DFT results

Compound; Symmetry; System; Method; Mean atomic volume [A^3/atom]
Ti4In3B2; P63/mmc; -; r2SCAN meta-GGA; 17.4
triclinic La2BiS5; P-1; -; r2SCAN+rVV10; 24.9
ZrMo2O5; P1; -; r2SCAN meta-GGA; 11.9
triclinic GeSb2S7; P1; -; r2SCAN+rVV10; 25.7
tetragonal Ba3BiSnO4; P4/nmm; -; r2SCAN meta-GGA; 22.8
tetragonal ScIrSbTe5; P4/nmm; -; r2SCAN+rVV10; 27.6
triclinic CsRuO4(O2)Cl; P-1; -; r2SCAN meta-GGA; 23.2
monoclinic Hf6Ge; C2/m; -; r2SCAN meta-GGA; 21.0
monoclinic Cr5Co3P4; Pm; -; r2SCAN meta-GGA; 11.8
monoclinic CoNi2Ge2; P2_1/m; -; r2SCAN meta-GGA; 12.6
tetragonal CaNi4Ga2; P4_2/mnm; -; r2SCAN meta-GGA; 14.0
InNbF8; P21; -; r2SCAN+rVV10; 16.3
Al2Si; P21/m; no spin; r2SCAN meta-GGA; 17.9
CuPdTe3; P-3m1; -; r2SCAN+rVV10; 25.0
monoclinic LaCr3As3; P2_1/m; -; r2SCAN+rVV10; 19.0
cubic Si7C; P-43m; -; r2SCAN meta-GGA; 17.3